- appearance of Cl⁺ from gaseous IrH$_{2}$Cl under electron impact (co-products: IrH$_{2}$ + 2 e⁻): CCSD(T)//ωB97X-D3(BJ) (remark: not checked against measurements) 0 K thermochemical limit for the reaction 16.28 eV
- gas-phase dissociative ionization e⁻ + Hmmp → CH3OCHC(CH3)2OH + H⁺ + 2 e⁻, parent molecule: 1-methoxy-2-methyl-2-propanol: ωB97M-V//ωB97X-D3(BJ) 0 K thermochemical limit for the reaction 17.52 eV
- gaseous CoClBr2, name: dibromochlorocobalt: CCSD(T)//ωB97X-D3(BJ) (remark: not checked against measurements) vertical IP 10.62 eV, first adiabatic ionization energy (cation relaxes to a rearranged structure) 9.95 eV, AEA 4.41 eV
- SiH$_{4}$(ads) → SiH$_{3}$(ads) + H(ads) on tetragonal MoSi$_{2}$(112) (Si termination, Si precoverage 16.9 nm⁻²), 1.24 nm² cell: harmonic transition-state theory on RPBE//rev-vdW-DF2 (remark: the surface itself rearranges; the layer rearranges into a lower form than its reference; the layer has a lower arrangement that the search missed; counts from the reactant's rearranged layer) log10 of the reverse rate constant in s⁻¹ at 300 °C, per site at unit coverages -3.5
- bare RuAl(110), F atom (bonded to Si, and to Ru of the surface) of intact adsorbed SiF4, coverage 1.00 per nm²: r2SCAN ΔSCF on r2SCAN+rVV10 geometries (remark: its lab check passed, but had no case like this; partly dissociated, with a bond stretched by over 18%; at best metastable, as a reacted form is lower) F 1s core-level binding energy relative to E$_{F}$ (calibrated against one experimental peak) 685.37 eV
- 2H-tungsten(IV) sulfide in P6$_{3}$/mmc, aluminum replacing tungsten: r2SCAN+rVV10 (remark: the spin is unsure) unpaired-electron count n$_{unp}$ at a net charge of -2 1, unpaired-electron count n$_{unp}$ at a net charge of -3 0.0, local magnetic moment on the Al atom in charge state -2, within its PAW sphere 0.00 μB
- reaction Ir(Cp)* → Ir* + (Cp)* on Ir(211): optB88-vdW//rev-vdW-DF2 (remark: the same calculation in rev-vdW-DF2 missed its lab check; no saddle, and the path may rise further) forward barrier on the proposed reaction coordinate, measured from the adsorbed reactant 0.54 eV
- SnCl$_{4}$ on hydroxylated anatase TiO$_{2}$(001) with 4.7 terminal OH per nm², coverage 0.78 per nm², intact: RPBE-D3//r2SCAN+rVV10 (remark: not checked against measurements; the real surface's reconstruction is left out) adsorption energy, negative when adsorption is favourable -0.59 eV
- gas-phase reaction MoOF3 + SiH4 → Mo(O)HF2 + SiH3F: ωB97M(2)//PBE0-D3(BJ) (remark: not checked against measurements) one-step enthalpic barrier at 298 K, measured from the isolated reactants 17.1 kJ/mol
- gas-phase ion-pair formation e⁻ + Bi(OMe)2 → Bi(OMe)⁻ + OCH3⁺ (rearranged) + e⁻: ωB97M-V//ωB97X-D3(BJ) (remark: not checked against measurements) 0 K thermochemical limit for the reaction 8.02 eV
- dissociation step *SiI$_{2}$CH$_{3}$ → *CH$_{3}$ + *SiI$_{2}$ on the (110) facet of Mo: optB88-vdW//rev-vdW-DF2 (remark: the same calculation in rev-vdW-DF2 missed its lab check; a reactant or product has no intact minimum; further bonds break past the saddle) E$_{a}$ from the adsorbed reactant 1.04 eV
- bond scission of adsorbed CH$_{3}$N(CH$_{2}$)CH$_{2}$ that gives CH$_{3}$N(CH)CH$_{2}$* and H* on nickel (111): r2SCAN+rVV10//rev-vdW-DF2 (remark: the same calculation in rev-vdW-DF2 missed its lab check) E$_{a}$ from the adsorbed reactant 0.56 eV
- S substituting for Mo at the coincidence interface of tetragonal MoSi2(110) with bcc Ta(110), most stable site, one solute atom per 1.06 nm², matched at 3:7 surface cells, rotated by 24.7°, Ta strained by 1.4% and -3.1%: r²SCAN (remark: an idealized interface, with no sites tried inside the Ta) shortest S-Si distance from the solute 2.26 angstrom, shortest S-Ta distance from the solute 2.37 angstrom, S solute charge from Bader analysis -1.36 e, Voronoi volume V$_{V}$ of solute S 14.7 Å³
- molecular N$_{2}$ trapped interstitially in an amorphous In/Ga/Zn oxide, In:Ga:Zn = 3:2:1, at a site beside a void where it rests at charge 0 as an N2 molecule, with N bonded to no metal, and N bonded to no metal, Fermi level at the conduction band minimum, against N2 gas: HISS (remark: a learned potential made the glass; not checked against measurements; without dispersion; one site in one model) formation energy in charge state 0 1.69 eV
- the reaction SiH2F2* → SiHF2* + H* on Si-terminated CoSi2(111): optB88-vdW//rev-vdW-DF2 (remark: not checked against measurements) Δ$_{r}$E for separately adsorbed species -0.83 eV
- cubic diamond (carbon), vacancy–nitrogen complex (V$_{\mathrm{C}}$–N$_{\mathrm{C}}$), charge -2, spin 1/2, about Cs symmetry, nucleus: C with 3 C at 1.48 to 1.51 Å, with the most spin, mean of 2 alike: r2SCAN on HSE06 geometries (remark: in a test radical the isotropic part was over 25% off the all-electron value) isotropic HFCC for ¹³C 233 MHz, dipolar part of the ¹³C hyperfine interaction, (A∥ − A$_{iso}$)/2 42.4 MHz